Computed values

Q: What does r2SCAN+D3(BJ) give for a two-dimensional crystal of silver nitrite (space group No. 44) (1L)?
A: The energy of cleavage is 0.61 J m⁻².

Task: estimate the PBE+D3(BJ) result for a two-dimensional crystal of yttrium chloride (space group No. 12) (1L).
Answer: energy of cleavage 0.16 J m⁻²

Q: What does PBE+D3(BJ) give for a two-dimensional crystal of S2Se2SnTa (space group No. 6) (2-layer-thick film)?
A: The energy of cleavage is 0.43 J m⁻².

Q: What does PET-OMat-S+D3(BJ) (machine-learned potential) give for a two-dimensional crystal of aluminum oxychloride (space group No. 59) (1L)?
A: The energy of cleavage is 0.23 J m⁻².